Calculated properties

Within r²SCAN ΔSCF on r²SCAN+rVV10 geometries, a Cl atom (bonded to W, and to Ti of the surface; one of 4 alike) of intact adsorbed WCl5 on bare C54-TiSi2(001) (coverage 0.64 per nm²) (remark: its lab check passed, but had no case like this; the thin slab distorts; the surface is metastable, as it has a lower form; at best metastable, as a reacted form is lower) is found to have a Cl 2p3/2 binding energy (referenced to the Fermi level, calibrated to one measured line) of 198.65 eV.

Within PBEsol ΔSCF on r²SCAN geometries, an O atom (bonded to 1 Ti at 1.92 Å, 1 Mo at 2.01 Å and 1 Hf at 2.05 Å; bonded to the added Ti; 1.9 Å into the monoclinic HfO2(010) from the electrode's outer plane) at Ti on Hf's site (3.2 Å into the monoclinic HfO2(010) from the electrode's outer plane) in a stack of monoclinic HfO2(010) between Mo(110) electrodes with 5.6 more O per nm² (remark: atoms' shifts narrowly missed their lab check; one small model of the interface; the shift's zero is unsure by a few tenths of an eV) is found to have an O 1s core-level shift relative to the mean binding energy 3 to 5.5 Å from the metal in defect-free monoclinic HfO2(010) of -0.91 eV, a frozen-orbital (initial-state) contribution to the O 1s BE shift relative to the mean line of defect-free monoclinic HfO2(010) at 3–5.5 Å from the metal of -0.31 eV and a screening part of the O 1s XPS chemical shift, measured from the mean line position 3–5.5 Å away from the metal in (010)-oriented monoclinic HfO2 with the defect absent of -0.60 eV.

Sc on Ga's site next to interstitial N in wurtzite GaN in P63mc (charge +1, spin 1, about Cs symmetry, nucleus: Ga with 4 N at 1.90 to 1.98 Å, 2.71 Å from the atom with the most spin, mean of 2 alike) was studied in HSE, where its ⁶⁹Ga quadrupolar coupling constant CQ equals 46.6 MHz, its nuclear quadrupole coupling asymmetry η equals 0.20, its N↑ − N↓ in the atom's Voronoi cell equals 0.036 electrons, its s-orbital spin population in the atom's PAW sphere equals 0.007 electrons, its Np↑ − Np↓ in the atom's PAW sphere equals 0.028 electrons and its atomic d spin population ρd (PAW sphere) equals 0.012 electrons.

Within RPBE//rev-vdW-DF2, Zr(CH3)2Cp2 adsorbed on Al-terminated D023-ZrAl3(110) (remark: the same calculation in rev-vdW-DF2 missed its lab check) is found to have an adsorption energy ΔE_ads (exothermic negative) of 0.20 eV and an energy of formation from Zr(s), CH4(g) and H2(g) of 12.80 eV.

Within transition-state theory with Eckart tunneling on ωB97M-V//ωB97X-D3(BJ), the gas-phase ligand exchange SnHCl3 + BH3 → SnH2Cl2 + BH2Cl (remark: not checked against measurements; overstated, as the saddle lies below the reactants) is found to have a log10 of the per-collision reaction probability at 100 °C in the high-pressure limit of -5.1, a log10 of the per-collision reaction probability at 200 °C in the high-pressure limit of -4.9, a log10 of the per-collision reaction probability at 300 °C in the high-pressure limit of -4.7 and a log10 of the per-collision reaction probability at 400 °C in the high-pressure limit of -4.6.

Within transition-state theory on HSE06-D3(BJ)//r²SCAN+rVV10, the reaction I* + H* → HI(g) (recombinative desorption) at the two atoms of one dimer (Ge-I and Sn-H) on otherwise H-saturated Ge(001)(2×1) (2.56 nm² slab cell) (remark: r2SCAN+rVV10 missed its lab check on barriers; the products lie above the transition state) is found to have a log10[k(300 °C)/s⁻¹] of -0.6, a log10[k(400 °C)/s⁻¹] of 1.5 and a log10[k(500 °C)/s⁻¹] of 3.1.

The recoil ejection of GeBr from the surface of initially clean asymmetric-dimer Ge(100)-p(2×2) with HBr added to a coverage of 0.8 × 10¹⁴ cm⁻² (whole GeBr group kicked along the outward surface normal, 3 Ge–Ge bonds to the surface, group's Ge atom 2.23 Å below the topmost atom, 1.28 nm² cell, 0 K) was studied in r²SCAN, where its mean length of its Ge-Ge bonds to the surface before the kick equals 2.49 Å, its Ge-Br bond distance internal to the group, pre-kick equals 2.36 Å and its Σq_Bader of the group before the kick equals -0.15 e.

The band of the twist of SiH2 bonded to N and O (one mode per cell) at the reacting site before the step O-SiH2(NEt2)* + H2O → O-SiH2(OH)* + HNEt2 (earlier: SiH2(NEt2)2 binds at O-H and loses NEt2 as HNEt2) on OH-terminated amorphous InGaZnO4 (6.9 OH nm⁻²) (lateral cell size 1.2 nm²) was studied in rev-vdW-DF2 (remark: such values missed their lab check in r2SCAN+rVV10; one small patch, and a learned potential made the glass), where its harmonic vibrational frequency equals 809 cm⁻¹.